formula  symmetry  case  theory  remark  ΔEf [eV atom⁻¹]  measured
YCu4Zn2  I4/mmm  -  TM  doubtful: it includes the strain energy of another functional's geometry  -0.21  -
NbNi3  Pm-3n  -  r2SCAN-L  -  -0.22  NbNi3 (δ): formation enthalpy -130 kJ/mol
Mg2Hf3Cu  P4/mmm  -  MACE-MPA-0 (machine-learned potential)  -  0.09  -
YCu3Zn2  Cmmm  -  SCAN  doubtful: it includes the strain energy of another functional's geometry  -0.33  -
MgTl2SnS4  I-42m  -  r2SCAN meta-GGA  -  -0.80  -
YSnN2  R-3m  -  DFT-LDA  -  -0.81  -
Ta2NbWSe6  R3  -  HSE06 hybrid DFT  -  -0.53  -
Ca2AuCu  Amm2  -  PET-MAD-S 1.6 (machine-learned potential)  -  -0.49  -
KNaLi2Se2  P4mm  -  DFT-LDA  doubtful: it includes the strain energy of another functional's geometry  -1.22  -
inverse Heusler Mn2CoSi  -  -  HSE06 hybrid DFT  doubtful  -0.08  -
MgRhNiIn  F-43m  -  MS-B86bl  -  -0.35  -
CaAgSb  P63mc  -  HSE06 hybrid DFT  doubtful: it includes the strain energy of another functional's geometry  -0.79  -
ordered AlSb0.5As0.5  P-4m2  2 + 2 superlattice  r2SCAN meta-GGA  -  -0.42  -
In2Te3  I41md  -  r2SCAN meta-GGA  -  -0.44  In2Te3 (F-43m): formation enthalpy -47.4 kcal/mol (298 K, combustion calorimetry)
Zr4AuCu  Cmmm  -  GGA-PBEsol  -  -0.28  -
ordered InP0.4As0.6  C2  -  DFT-LDA  doubtful: it includes the strain energy of another functional's geometry  -0.21  -
ordered Ge0.5Si3.5C  R3m  -  GGA-PBEsol  -  0.32  -
In5AlP6  P3m1  -  r2SCAN+rVV10  -  -0.39  -
Al5NP3As  R3m  -  DFT-LDA  -  -0.61  -
ordered Sn0.5Ge0.5Pb3  P3m1  -  HSE06 hybrid DFT  -  0.28  -
CaAgSiGe2  I4mm  -  MS0  doubtful: it includes the strain energy of another functional's geometry  -0.19  -
Na2YAgI6  R3  -  GGA-PBEsol  -  -1.27  -
LuScGa4S8  C2/m  -  DFT-LDA  doubtful: it includes the strain energy of another functional's geometry  -1.12  -
CaMgScIn  F-43m  -  GGA-PBEsol  -  -0.28  -